{"compound": "ordered YAs0.75P0.25", "space_group": "Pm-3m, no. 221", "method": "LDA", "polycrystalline shear wave velocity [km/s]": 3.274, "θD^el [K]": 381.1}
{"compound": "tetragonal Pt2Si", "system": "at a pressure of 2 GPa", "method": "r2SCAN", "D(E) averaged from about 0.2 eV below to about 0.2 eV above EF [states/eV per atom]": 0.236, "⟨vF⟩ [10⁵ m/s]": 11.14, "ħω_p (directional average) [eV]": 7.405, "basal-plane Drude plasma energy ħω_p [eV]": 6.181, "ħω_p,c [eV]": 9.385, "direction-averaged ρλ [10⁻¹⁶ Ω m²]": 10.91}
{"compound": "B4 MgSe", "system": "(0001)-plane biaxial strain: +2%, cell clamped out of plane", "method": "PBE0@PBE", "theoretical Eg^dir [eV]": 3.994, "observed": "unstrained MgSe (zinc blende, F-43m): band gap 4.05 eV (300 K)"}
{"compound": "Cs2LiBiCl6", "space_group": "Fm-3m, no. 225", "method": "HSE06@PBE", "theoretical electronic band gap [eV]": 4.51}